Simulation summary

pristine surface of amorphous Al2O3, surface Al atom (bonded to 5 O; 2.4 Å below the adsorbate-free surface's top heavy atom) beside intact adsorbed AlCl3, coverage 0.90 × 10¹⁴ cm⁻²; r2SCAN+rVV10 (remark: one small patch, and a learned potential made the glass; partly dissociated, with a bond stretched by over 18%; a bond of the surface opens); shortest bond length Al-O: 1.79 Å; longest bond length Al-O: 2.14 Å